Calculated properties

[r2SCAN meta-GGA] orthorhombic Sc37Si30S7 (Cmm2, no. 35): G-modulus = 58 GPa, Young modulus = 142 GPa
[r2SCAN+U] W2O3(PO4)2 (P21/c): G-modulus = 56 GPa, Young modulus = 136 GPa
[r2SCAN+rVV10] cubic BaPb3S4 (Pm-3m, no. 221): G-modulus = 29 GPa, Young modulus = 74 GPa
[r2SCAN meta-GGA] Ti6Ru7Al (R-3): G-modulus = 118 GPa, Young modulus = 303 GPa
[r2SCAN+rVV10] tetragonal K8Hg2In5VTe16 (I-4m2, no. 119): G-modulus = 13 GPa, Young modulus = 33 GPa
[r2SCAN meta-GGA] orthorhombic VNiB3 (Cmcm, no. 63): G-modulus = 186 GPa, Young modulus = 460 GPa
[r2SCAN meta-GGA] tetragonal TlTi2OTe2 (P4/mmm, no. 123): G-modulus = 24 GPa, Young modulus = 62 GPa
[r2SCAN+rVV10] hexagonal Ca2CuGa2As3 (P-6m2, no. 187): G-modulus = 46 GPa, Young modulus = 113 GPa
[r2SCAN+rVV10] cubic AgS2 (Pa-3, no. 205): G-modulus = 23 GPa, Young modulus = 62 GPa
[r2SCAN meta-GGA] orthorhombic Mn3Co7Si2 (Immm, no. 71): G-modulus = 119 GPa, Young modulus = 302 GPa
[r2SCAN meta-GGA] hexagonal BaHfSi3O9 (P-6c2, no. 188): G-modulus = 54 GPa, Young modulus = 139 GPa
[r2SCAN meta-GGA] Ni3SbAs (Pnma): G-modulus = 44 GPa, Young modulus = 118 GPa